DFT results

crystal, space group, method, VB1–VB2 splitting [eV]
Rb2Ba6Sb5HO, I4/mcm, r2SCAN+rVV10, 0.00